Computed values

Within r2SCAN, Sc₆Ge₂BiSe₃ (space group #12) is found to have a total DOS at the Fermi energy calculated with SOC of 0.24 per eV per atom.
CeCo5P3 (space group Pnma) was studied in r2SCAN, where its shortest Co–P bond length equals 2.12 Å and its shortest Ce–P bond length equals 2.84 Å.
Fr₂MnF₆ (space group #225) was studied in r²SCAN+U shifted to the HSE06 gap, where its direct absorption edge (α = 10 μm⁻¹) equals 6.40 eV, its optical absorption coefficient for vertical transitions at a wavelength of 589 nm equals 0.00 per μm and its ideal solar cell efficiency η (thickness L = 0.5 μm, direct absorption) equals 0.0 %.
SrMg₂O₃ (space group #71) was studied in r2SCAN, where its second-order elastic constant C11 equals 197 GPa, its second-order elastic constant C12 equals 73.5 GPa, its second-order elastic constant C13 equals 60.7 GPa, its second-order elastic constant C22 equals 245 GPa, its second-order elastic constant C23 equals 81.3 GPa and its second-order elastic constant C33 equals 244 GPa.
Tl₂EuP₂S₇ (space group #2) was studied in r²SCAN+rVV10, where its atomic volume equals 24.8 A^3/atom.
Within r2SCAN, HfMoAl (space group #38) is found to have a formation energy per atom of -0.35 eV/atom.
Pd₂SbTe₂ (space group #12) was studied in r2SCAN, where its L* value equals 85, its CIE 1976 a* coordinate equals 0.00, its CIELAB b* (+ yellow, − blue) equals 2 and its CIELAB chroma C* equals 2.
Ta₈W₂Ru (space group #12) was studied in r2SCAN (remark: metallic, and in good metals electrons carry most of the heat), where its Pugh's ratio B/G equals 2.99, its longitudinal acoustic velocity equals 4.46 km/s, its speed of sound (transverse waves) equals 2.15 km/s, its Debye velocity equals 2.41 km/s, its Debye temperature equals 279 K and its minimum phonon thermal conductivity equals 0.73 W/m-K.
Within r2SCAN, YMg₂Al₅ (space group #139) is found to have a width of the hyperbolic region of 0.00 eV and an average interband dielectric loss factor ε″ over the 800–2500 nm band of 59.
Within r²SCAN+U, RbCrMo₂O₈ (space group #164) is found to have an energy separation to the next valence band of the same spin of 0.05 eV.
Ca₅GeSi₂ (space group #140) was studied in r2SCAN, where its product of resistivity and electron mean free path along the least favourable axis equals 172 ×10⁻¹⁶ Ω m².
Ag₂BiF₆ (space group #12) was studied in r2SCAN, where its mean Bader atomic volume of silver equals 19.3 Å^3, its mean Bader atomic volume of bismuth equals 16.8 Å^3 and its mean Bader atomic volume of fluorine equals 14.7 Å^3.